First-principles data

[LDA] Ge4SSe2Te (Pm): theoretical band gap = 0.6 eV
[WC] rock-salt ZnO: electron effective mass = 0.17 m_e [measured: ZnO (phase not stated): electron mass 0.27 m_e (4 K)]
[Stillinger-Weber (force field)] CdZn3S4 (P3m1), -1.5% biaxial strain in the (0001) plane: energy relative to the unstrained cell = 3.664 meV/atom, mean in-plane stress, positive in tension = -1.796 GPa
[PBEsol] PdIr3Ge2Si2 (Pm): volume = 15 Å³/atom
[PBEsol] tetragonal BaTiO3 (P4mm, tetragonal), +3.6% shear strain between [110] and [001] (remark: doubtful: the cells may differ in a second way, such as a distortion that only some of them made, so their differences needn't come from the stated change): lowest optical phonon at the zone centre (negative if imaginary) = 161.4 cm⁻¹, mean electronic relative permittivity = 5.945, long-wavelength refractive index (mean over directions) = 2.438 [measured: unstrained BaTiO3 (P4mm): electronic permittivity 5.4, refractive index 2.365 (at 546 nm)]
[PET-MAD-S 1.6 (machine-learned potential)] GaAlBN3 (Amm2) (remark: doubtful: it includes the strain energy of another functional's geometry): formation energy = -0.7 eV/atom
[SevenNet-0 (machine-learned potential)] strontium zirconium manganese oxide Sr2ZrMnO6 (P4/mmm, tetragonal) (remark: not the ground state; without LO-TO splitting): highest zone-center phonon = 599 cm-1
[PBE+U] CsFeCrF6 (Imma): magnetic moment = 0.0 μB/atom